Computed values

r²SCAN ΔSCF on r²SCAN+rVV10 geometries gives a C atom (bonded to H and 2 O) of intact adsorbed HCOOH on bare Pd(111) (coverage 0.95 per nm²) a C 1s BE (vs. E_F, one-point calibration to experiment) of 287.59 eV.
HSE06 ΔSCF on r²SCAN geometries predicts that a beryllium atom occupying a gallium lattice site paired with a vacancy on the nitrogen sublattice in hexagonal gallium nitride (charge 0, atom: N with 1 Be at 1.70 Å and 3 Ga at 1.95 to 1.97 Å, 1.7 Å from the defect) (remark: such values missed their lab check) has a change in nitrogen 1s binding energy from its perfect-crystal value of -0.24 eV.
DD-RSH-CAM gives Te on S's site in zinc-blende CdS [F-43m] a (2+/0) charge transition level above the VBM of 0.37 eV and a (2+/0) charge transition level below the CBM of 2.31 eV.
DFT-r2SCAN predicts that an O vacancy near the interface of amorphous ZrO2 on amorphous Al2O3 (1.9 Å into the amorphous Al2O3 from interface 1, at a site bonded to 3 Al) (remark: one site in one model; a metastable level in HSE06; includes a wider rearrangement of the stack; not converged with the cell's size; the same calculation in HSE06 missed its lab check) has an E_t − E_v (+1/0), a-ZrO2 of 2.46 eV.
dielectric-dependent range-separated hybrid r²SCAN gives Mn_Mo–H_ad complex in free-standing monolayer 2H-MoSe2 (remark: the same atoms are lower as another defect; such values missed their lab check) a (1+/0) charge transition level above the VBM of 0.77 eV, a donor ionization energy (1+/0) of 1.67 eV, an ε(+1/0) vs. vacuum of -5.22 eV, an acceptor ionization energy (0/1-) of 1.55 eV, a (0/1-) charge transition level below the CBM of 0.89 eV and an ε(0/-1) vs. vacuum of -4.44 eV.
ωB97M-V/C-PCM//B3LYP-D4 predicts that Zn–Se bond cleavage in Zn(OH)(H2O)2-SeH (a cluster model of ZnSe) by HCl in aqueous solution (1 M pre-complexed etchant, +3 explicit H2O, new metal-ligand bond forms first) (remark: this method missed its lab check; includes the metal's uptake of water; the metal may hold too few waters) has a ΔG_RC relative to isolated reactants (T = 25 °C) of -76.1 kJ mol⁻¹, an activation free energy from the separated reactants to the first transition state (Zn–Cl bond formation) at 25 °C of -64.7 kJ mol⁻¹, a G(intermediate) − G(separated reactants) at 25 °C (bond intact, new non-aqua ligand on the metal) of -92.3 kJ mol⁻¹, a ΔG(isolated reactants → transition state 2) for cleavage of the Zn–Se bond at 25 °C of -33.0 kJ mol⁻¹ and a G(product complex) − G(separated reactants) at 25 °C of -52.2 kJ mol⁻¹.
harmonic transition-state theory on r²SCAN+rVV10//rev-vdW-DF2 gives the surface reaction HCOOH_ads → HCO_ads + OH_ads on Mo(110) with an I precoverage of 5.3 × 10¹⁴ atoms/cm² (supercell area of 1.12 nm²) (remark: the same calculation in rev-vdW-DF2 missed its lab check on clean surfaces' barriers; the layer rearranges into a higher form than its reference, and a lower one may exist; any barrier to entering the layer is left out) a log10 of the reactive sticking probability at 300 °C, assuming no blocking by the layer of 0.0.
DFT-PBEsol predicts that VN (vanadium nitride) [Fm-3m] (fully relaxed (001)[110] shear deformation) (remark: the same calculation in r2SCAN missed its lab check; in r2SCAN the structure is unstable, or nearly so, even before it's strained; earlier instabilities weren't tested) has a theoretical shear strength at the first true-stress peak of 34.3 GPa.
RPBE//rev-vdW-DF2 predicts that the reaction Ti(CH3)Cl3* → Ti(CH3)Cl2* + Cl* on Al-terminated Al3Ti(110) precovered with 3.6 CH3CH(CH2)CH3 per nm² (1.4 nm² cell) (remark: the barrier may be too high, as the path starts above the reactants' lowest state; the clean surface was searched harder than the layer; DFT didn't follow the whole path; it binds differently on the clean surface) has a ΔΔE_TS (covered − clean, each vs. gas phase) of 3.04 eV.
optB88-vdW//rev-vdW-DF2 predicts that the reaction HCOOH* → HCO* + OH* on Rh(111) precovered with 2.5 Me-amd per nm² (1.57 nm² cell, Me-amd: N,N'-dimethylacetamidinate) (remark: the same calculation in rev-vdW-DF2 missed its lab check on clean surfaces' barriers; the barrier may be too high, as the path starts above the reactants' lowest state) has an E_TS − E_IS, with the adsorbed reactant as initial state of 0.55 eV and a reverse activation energy relative to the separately adsorbed products of 0.58 eV.
LAK on r²SCAN geometries gives a Zn atom (bonded to 4 O; 3.55 Å from the defect) at an O vacancy holding one H (charge -1; as H on metal; the missing O was bonded to 2 In and 2 Zn; nearest metals Zn at 1.5 Å, In at 1.7 Å, Zn at 2.1 Å, In at 2.5 Å and In at 3.5 Å) in amorphous InGaZnO_x (In/Ga/Zn molar ratio 2/1/3) (remark: such values missed their lab check; a learned potential made the glass; it may ionize in a larger cell; metals trap two of the electrons, and in HSE06 such forms are almost never as stable as charge +1) a ⁶⁷Zn NMR quadrupolar coupling parameter C_Q of 26.9 MHz.
HISS gives an O vacancy near the interface of GeO2 on Ge(001) (model 2) (1.5 Å into the Ge from interface 1, total charge +1, reaction: Ge-H-Ge → Ge-Ge + H on a nearby anion) (remark: one path at one site in one model; the products have a lower arrangement; not checked against measurements) an E_a,rev of 1.76 eV and an E_FS − E_IS of -0.72 eV.
harmonic transition-state theory on optB88-vdW//rev-vdW-DF2 predicts that MoF6(a) → MoF5(a) + F(a) on Si-terminated t-MoSi2(112) predosed to a coverage of 4.8 I atoms/nm² (supercell area of 1.24 nm²) (remark: the same calculation in rev-vdW-DF2 missed its lab check on clean surfaces' barriers; the surface itself rearranges; the layer rearranges into a higher form than its reference, and a lower one may exist; any barrier to entering the layer is left out; may be too fast, as any rise to the separated fragments isn't counted) has a log10 of the reactive sticking probability at 300 °C, assuming no blocking by the layer of 0.0.
DFT-r2SCAN predicts that a nitrogen atom occupying an oxygen lattice site paired with a silicon atom occupying a hafnium lattice site in HfZrO4 (HZO) [Pc] (polar orthorhombic phase, Hf and Zr in alternate (001) planes, charge -1, at a 4-fold site of O, C1 symmetry, local vibrational mode: the 2nd highest of 3) (remark: its lab check passed, but had no case like this) has a ν_harm of 898 cm⁻¹, a wavenumber ν̃ in the harmonic approximation (Si-30 replacing Si-28 on the defect's Si site) of 887 cm⁻¹ and a harmonic frequency ω with nitrogen-15 substituted for the defect's nitrogen-14 atom of 897 cm⁻¹.
LAK on r²SCAN geometries gives an H atom (of a hydroxyl; nearest O at 0.983 and 1.89 Å; its O has In at 2.25 Å (which has 6 O), In at 2.27 Å (6 O), In at 2.28 Å (6 O)) at interstitial H (charge +1; as a hydroxyl; nearest metals In at 2.8 Å, In at 2.9 Å, In at 2.9 Å, In at 3.0 Å and In at 3.0 Å) in amorphous InGaZnO_x (In/Ga/Zn molar ratio 10/1/1) (remark: such values missed their lab check, which had only other elements; a learned potential made the glass; includes a lasting rearrangement of the glass) a C_Q(²H) of 0.241 MHz and an asymmetry parameter η of the electric field gradient tensor of 0.00.
rev-vdW-DF2//r²SCAN+rVV10 gives the reaction O(surface) + Cl2(g) → 2 Cl(surface) + 1/2 O2(g) on hexagonal La2O3 (0001), bare before modification, with 5.8 O/nm² substituted by 2 Cl each (1.20 nm² supercell) (remark: not checked against measurements; a rebuilt layer, which a real surface needn't reach) a mean reaction energy between zero coverage and this coverage of -1.92 eV.
r²SCAN molecular dynamics gives the recoil ejection of Si from the surface of Br-passivated 2×1 Si(100) surface with each dimer atom capped by a single Br (Si launched straight out along the surface normal, E_recoil = 17.93 eV, 4×Si-Si bonds, 3.31 Å under the highest atom, A = 1.18 nm², T = 0 K, one run) a height gained by the silicon atom after 4.92 fs of 0.54 angstrom, a height gained by the silicon atom after 10.21 fs of 1.07 angstrom, a height gained by the silicon atom after 14.98 fs of 1.52 angstrom, a height gained by the silicon atom after 21.01 fs of 2.05 angstrom, a height gained by the silicon atom after 27.65 fs of 2.57 angstrom and a height gained by the silicon atom after 35.64 fs of 3.08 angstrom.
PBEsol on r²SCAN geometries predicts that Bi_Ru in a-Ru50Zr50 (site average) (remark: not checked against measurements; a learned potential made the glass; sites were chosen for an easy hop of the host's atom) has a binding energy to a neighboring Ru vacancy (positive = attractive) of 0.32 eV.
a mean-field microkinetic model on rev-vdW-DF2 (worse than guessing on published processes) gives thermal ALD of Al3Sc on Al/Sc-terminated Al3Sc(111) from Sc(Me-amd)Cp2, then Al(CH3)3 (doses: 10 Pa for 2 s then 100 Pa for 10 s, with 5 s purges, Me-amd: N,N'-dimethylacetamidinate) (remark: this model missed its lab check; the model has no sink for the precursor's carbon, so any that stays limits growth; the cycles deposit an excess of the co-reactant's metal, with solid C favoured; the co-reactant alone keeps depositing its own metal; not yet steady) a net per-cycle Al growth at 400 °C of 1.3 atoms/nm².
HSE06 on r²SCAN geometries predicts that an In atom (neighbours O at 2.09, 2.10, 2.11 and 2.25 Å; nearest metal Ga at 3.24 Å; 2.02 Å from the defect) with the most spin in its sphere at an O vacancy with one H 3.0 Å away (charge 0; as H on metal; the missing O was bonded to 2 In, 1 Ga and 1 Zn; the metals nearest to the vacant site are In at 1.9 Å, In at 2.0 Å, In at 2.6 Å, In at 2.9 Å and In at 3.4 Å) in amorphous InGaZnO_x (In/Ga/Zn molar ratio 2/3/1) (remark: not checked against measurements; a learned potential made the glass; the structure isn't a minimum in HSE06; this method's Ga and In couplings were 30 to 70% too small in two measured radicals; the isotropic part lacks core polarization; this form is never the stable one in HSE06) has an isotropic hyperfine parameter a for In-115 of 2029 MHz, a smallest-magnitude principal value of the ¹¹⁵In hyperfine tensor of 1978 MHz, a principal value of A(¹¹⁵In) with the second-largest magnitude of 1981 MHz and a largest-magnitude principal value of the ¹¹⁵In hyperfine tensor of 2129 MHz.
PBEsol ΔSCF on r²SCAN+rVV10 geometries predicts that an S atom (bonded to 2 O, and to O of the surface) of intact adsorbed SO2 on hydroxylated m-HfO2(-111) slab with 2.3 singly coordinated and 2.3 bridge-bonded OH groups per nm² of surface (adsorbed at an areal density of 0.76/nm²) (remark: not checked against measurements; less sure, as electrons probably drifted into a level that the hole pulls down) has a S 2p3/2 CLS relative to S coordinated to 2 O in an isolated SO2 molecule of -2.36 eV.
RPBE//rev-vdW-DF2 predicts that cyclo[CH(SiI)CHCHCHCH] adsorbed on Ni/Si-terminated NiSi(010) (axes b < a < c) (remark: the same calculation in rev-vdW-DF2 missed its lab check) has a reaction energy of formation from gaseous HI, SiH4, CH4 and H2 of 4.84 eV.
DFT-HSE06 gives an aluminum atom occupying a zirconium lattice site paired with a chlorine atom occupying an oxygen lattice site in monoclinic zirconia (charge -1, spin 1/2, on the O site with 3 Zr at a mean 2.09 Å, about C1 symmetry, nucleus: Zr with 7 O at 2.03 to 2.33 Å, 3.96 Å from the atom with the most spin) (remark: hardly checked against measurements for such a metal; much of the isotropic part may be the PAW potential's error; the isotropic part is numerically unsure by about 3 MHz; the orbital term is left out, and may be large; the isotropic part lacks core polarization) an isotropic component of the ⁹¹Zr hyperfine tensor of 5.40 MHz.
RPBE on r²SCAN geometries gives vacancy-mediated cadmium diffusion in OsAl [Pm-3m] (occupying the Al lattice site, associated with a missing Al atom) (remark: the same calculation in r2SCAN missed its lab check; an upper bound) a diffusion activation energy at constant vacancy concentration of 3.01 eV.
DD-r²SCAN predicts that an aluminum atom occupying a gallium lattice site paired with a vacancy on the gallium sublattice in InGaZnO4 (IGZO) [P2/m] (ordered cations, spin moment of 1 μB in the -2 charge state and 0 μB in the -3 charge state, with the -3 state in a metastable geometry) (remark: such values missed their lab check) has a photon energy of vertical emission on electron capture at charge -2, if radiative of 0.23 eV, a vertical photoionization energy for electron emission from charge state -3 of 2.88 eV, a vertical photoluminescence energy for hole capture at charge -3 of 1.20 eV and an E_abs for hole photoemission to the valence band from q = -2 (vertical) of 3.86 eV.
r²SCAN+rVV10 predicts that the etch step *GaBr + Br2(g) → *GaBr-Br + Br (on 1 As), where Br is shared with Ga (Br2 splitting its Br-Br bond; once the site has reacted with 1 Br2) on bare GaAs(110) (1.35 nm² cell) (remark: not checked against measurements; a barrierless path may exist; a higher saddle may lie on the way; a lower path may exist; the molecule first splits at other atoms; the saddle covers only a later part of the step) has an E_a from the start of the path of 0.78 eV and a transition-state energy relative to the separated reactants of -1.48 eV.
LAK on r²SCAN geometries predicts that an In atom (bonded to 5 O; 3.45 Å from the defect) at interstitial H (charge +1; as a hydroxyl; nearest metals In at 2.6 Å, In at 2.6 Å, In at 2.6 Å, In at 2.8 Å and In at 3.4 Å) in amorphous InZnO_x (In/Zn = 5/1) (remark: such values missed their lab check, which had only other elements; a learned potential made the glass) has a ¹¹⁵In NQCC (C_Q) of 177 MHz.
RPBE//r²SCAN+rVV10 gives the reaction Si-N-H* + AlCl3 → Si-N-AlCl2* + HCl (next cycle's ligand exchange; following N-H* + SiCl4 → N-SiCl3* + HCl and then N-SiCl3* + NH3 → N-SiCl2(NH2)* + HCl and then N-SiCl2(NH2)* + NH3 → N-SiCl(NH2)2* + HCl and then N-SiCl(NH2)2* + NH3 → N-Si(NH2)3* + HCl; the grafted Si is bonded to one NH of the surface) on (0001)-oriented beta-Si3N4 with surface concentrations of 6.0 NH2/nm2 and 6.0 NH/nm2 (cell area 1.50 nm²) (remark: r2SCAN+rVV10 missed its lab check on barriers) an activation energy from the adsorbed state of 0.89 eV, a transition-state energy relative to the separated reactants of -0.48 eV, a ΔE‡_rev (adsorbed products → TS) of 0.19 eV and an overall kinetic barrier (largest E_later − E_earlier over all pairs of states, counting desorption) of 0.89 eV.
DFT-r2SCAN gives Zn_Ir at the Σ3 (111)[1-10] STGB in CsCl-type IrAl (substitutional at the most open Ir site, one solute per 0.62 nm²) (remark: not checked against measurements) an E_seg vs. substitutional solute in bulk IrAl (E_seg < 0: segregation favored) of -1.21 eV.
HSE06 ΔSCF on r²SCAN+rVV10 geometries gives an S atom (bonded to H and C, and to Zn of the surface) of intact adsorbed EtSH on fluorinated wurtzite ZnO(10-10) slab, 11.9 F per nm² (adsorbed at an areal density of 0.75/nm²) (remark: its lab check passed, but had no case like this; the surface is metastable, as it has a lower form; a bond of the surface opens) a S 2p3/2 binding energy (referenced to the vacuum level of the adsorbate-free surface, calibrated to one measured line) of 171.00 eV.
HSE06 on r²SCAN geometries predicts that an O atom (bonded to 3 Ga; 3.19 Å from the defect) at an O vacancy holding two H (charge +2; as one H on metal and a hydroxyl; the missing O was bonded to 3 Ga; nearest metals Ga at 1.8 Å, Ga at 2.1 Å, Ga at 2.1 Å, Ga at 3.1 Å and Ga at 3.6 Å) in amorphous InGaO_x (In/Ga = 1/5) (remark: such values missed their lab check; a learned potential made the glass) has a C_Q (e²qQ/h) of ¹⁷O of 5.97 MHz.
rev-vdW-DF2//r²SCAN+rVV10 predicts that the removal of one surface atom as YCl3(g) on initially bare bixbyite Y2O3(111), after adsorbing 9.3 HCl per nm² (1.94 nm² cell) (remark: not checked against measurements; a rebuilt layer, which a real surface needn't reach; an upper bound) has a removal energy at the easiest site found, with any ligands taken from the surface of 2.88 eV.